Simulation summary

When Rb2KBa2W2O12As [P-1] is calculated with r²SCAN, of the electrons alone, at long wavelengths, the refractive index (RI) is 1.601 and the optical anisotropy Δn is 0.030.

We ran r²SCAN+U, of the electrons alone, at long wavelengths on W3Ta2OsAl2Mg2Ba10O30 [Immm] and found that its refractive index (RI) is 2.516 and its optical anisotropy Δn is 0.722.

When TiTa2O6 [P42/mnm] is calculated with HSE06, on the structure from r²SCAN+U, of the electrons alone, at long wavelengths, the refractive index (RI) is 2.875 and the optical anisotropy Δn is 0.767.

We ran r²SCAN+U, of the electrons alone, at long wavelengths on HfV2O7 [R-3] and found that its refractive index (RI) is 1.965 and its optical anisotropy Δn is 0.001.

We ran HSEsol, of the electrons alone, at long wavelengths on Ba3SiO [P6_3/m] and found that its refractive index (RI) is 3.391 and its optical anisotropy Δn is 0.498.

We ran HSE06, on the structure from r²SCAN+U, of the electrons alone, at long wavelengths on NiNbSbO6 [P-421m] and found that its refractive index (RI) is 2.179 and its optical anisotropy Δn is 0.095.

When Cu2PbSiSe4 [P3_121] is calculated with r²SCANh, of the electrons alone, at long wavelengths, the refractive index (RI) is 2.899 and the optical anisotropy Δn is 0.108.

We ran r²SCAN, of the electrons alone, at long wavelengths on Tl2Ga4Te9 [P4/m] and found that its refractive index (RI) is 3.481 and its optical anisotropy Δn is 0.270.

When W2V2O11 [P-1] is calculated with r²SCAN, of the electrons alone, at long wavelengths, the refractive index (RI) is 2.351 and the optical anisotropy Δn is 0.484.

When ReRb3O5 [P-1] is calculated with r²SCAN, of the electrons alone, at long wavelengths, the refractive index (RI) is 1.625 and the optical anisotropy Δn is 0.058.

When CoTa2O6 (cobalt(II) tantalate) [P4_2/mnm] is calculated with HSE06, on the structure from r²SCAN+U, of the electrons alone, at long wavelengths, the refractive index (RI) is 2.191 and the optical anisotropy Δn is 0.082.

When CuNd2SbSe5 [Pnma] is calculated with r²SCAN, of the electrons alone, at long wavelengths, the refractive index (RI) is 3.741 and the optical anisotropy Δn is 0.445.

When MoTiZnO6 [P2_12_12] is calculated with r²SCANh, of the electrons alone, at long wavelengths, the refractive index (RI) is 2.282 and the optical anisotropy Δn is 0.099.

When Ba4NiO5 [P4/nmm] is calculated with HSE06, on the structure from r²SCAN, of the electrons alone, at long wavelengths, the refractive index (RI) is 1.966 and the optical anisotropy Δn is 0.002.

We ran HSE06, on the structure from r²SCAN+U, of the electrons alone, at long wavelengths on WCrO5 [P4/n] and found that its refractive index (RI) is 2.404 and its optical anisotropy Δn is 0.549.

We ran HSE06, on the structure from r²SCAN+U, of the electrons alone, at long wavelengths on TiBeLa3S7 [P6_3] and found that its refractive index (RI) is 2.541 and its optical anisotropy Δn is 0.079.

We ran PBEsol, of the electrons alone, at long wavelengths on TiGaLiSiO6 [Cm] and found that its refractive index (RI) is 2.152 and its optical anisotropy Δn is 0.279.

We ran HSE06, of the electrons alone, at long wavelengths on Ti2ZnLa2CaO9 [P2_1/c] and found that its refractive index (RI) is 2.169 and its optical anisotropy Δn is 0.022.

We ran PBEsol, of the electrons alone, at long wavelengths on KLa5Ti5O18 [R3] and found that its refractive index (RI) is 2.488 and its optical anisotropy Δn is 0.127.

When HfO2 (hafnium(IV) oxide) [I4/m] is calculated with PBE0, of the electrons alone, at long wavelengths, the refractive index (RI) is 1.755 and the optical anisotropy Δn is 0.004. In the lab, HfO2 (phase not stated) shows a refractive index of 1.95 (infrared).

When VBiO3 [P2_1/c] is calculated with HSE06, on the structure from r²SCAN+U, of the electrons alone, at long wavelengths, the refractive index (RI) is 2.555 and the optical anisotropy Δn is 0.051.

We ran r²SCANh, of the electrons alone, at long wavelengths on Ti4Cu3Na5O12 [C2/m] and found that its refractive index (RI) is 2.183 and its optical anisotropy Δn is 0.286.

When MoTiHgO6 [Pbcn] is calculated with r²SCANh, of the electrons alone, at long wavelengths, the refractive index (RI) is 2.389 and the optical anisotropy Δn is 0.245.

When Nb3Ta2Cs5O10F10 [Pc] is calculated with r²SCAN, of the electrons alone, at long wavelengths, the refractive index (RI) is 1.832 and the optical anisotropy Δn is 0.305.